DFT results

formula & symmetry & system & method & remark & result & observed \\
\hline
Be-Co-Ir-Al compound Be$_8$CoIrAl$_2$ & #115 & at 1.5 GPa & HSE & - & theoretical minimum direct energy gap 0.896 eV; median optical excitation energy 3.716 eV & - \\
Pd-Ni-Sn compound Pd$_2$NiSn & #123 & - & GGA-PBEsol & - & formation enthalpy -0.40 eV atom⁻¹ & - \\
barium copper nickel phosphide Ba$_2$CuNi$_3$P$_8$ & #115 & uniaxial strain ∥ [110]: -1.2% & GGA-PBEsol & - & average DOS within approximately ±0.4 eV of the Fermi level 0.318 states/eV per atom; strain-induced change in total energy 0.909 meV/atom; uniaxial stress (+ tensile, − compressive) -1.314 GPa & - \\
Rh-Cu compound RhCu$_3$ & #139 & - & r²SCAN & - & average volume per atom 12.2 Å3/atom & - \\
beryllium zinc lead arsenide BeZnPb$_2$As$_4$ & #1 & - & GGA-PBEsol & - & formation enthalpy 0.03 eV atom⁻¹ & - \\
XeCl$_4$ & #87 & at 4 GPa & HSE06+D3(BJ) & - & average volume per atom 27.0 Å3/atom & - \\
Si$_7$C & #6 & +3% (100) biaxial strain & r²SCAN & - & a-axis lattice constant 5.990 angstrom; lattice parameter b 3.731 angstrom; lattice constant c 6.522 angstrom; ρ$_{calc}$ 2.377 g cm⁻³; mean nearest-neighbor separation 2.166 angstrom; distance from silicon to the closest atom in its first coordination shell 1.950 angstrom & - \\
CaPdAu & Imma & on the lattice of CaPdCu & GGA-PBEsol & - & mean nearest-neighbor separation 2.735 angstrom; average distance from the Au site to its 6 nearest neighbors 2.602 angstrom & - \\
Ti-Pt compound Ti$_2$Pt$_3$ & #63 & - & PET-OMat-S (machine-learned potential) & without LO-TO splitting & ω$_{max}$(Γ) 284 cm⁻¹ & - \\
C$_8$H$_6$Se$_2$ & #14 & - & rVV10 & - & average volume per atom 12.0 Å3/atom & - \\
Nb & - & +0.8% (110) biaxial strain & AM05 & - & average DOS within approximately ±0.2 eV of the Fermi level 1.565 states/eV per atom; Fermi-surface average of v$_F$ 5.452 10⁵ m/s & - \\
lithium strontium silver oxide LiSr$_2$AgO$_4$ & #123 & - & GGA-PBEsol & - & C$_{33}$ 165.5 GPa; C$_{44}$ 38.30 GPa; Poisson's ratio (Hill) 0.274; aggregate compressional wave velocity V$_P$ 5.484 km/s; S-wave velocity of the polycrystalline material 3.058 km/s; elastic-constant Debye temperature T$_D$ 424.8 K & - \\
Mg3In2P4 & C2/c & at 6 GPa & GGA-PBEsol & - & harmonic mean of the directional hole effective masses 0.408 m0 & - \\
Sr2ZrPt3Sb4 & P-4m2 & +2.4% biaxial strain in the (001) plane, other dimensions held & TM & - & average DOS within approximately ±0.2 eV of the Fermi level 0.448 states/eV per atom; average in-plane normal stress (+ tensile, − compressive) 4.248 GPa & - \\
cadmium telluride CdTe & #194 & at 4 GPa & AM05 & - & Fermi-surface average of v$_F$ 3.407 10⁵ m/s & - \\
CrS & P63/mmc & - & vdW-DF2 & not the ground state & average DOS within approximately ±0.2 eV of the Fermi level 0.706 states/eV per atom; spin polarization P close to the Fermi level 38.21 %; maximum atom-resolved spin moment 3.263 μB & CrS (C2/c): ordered moment = 3.4 μB (for Cr, 77 K) \\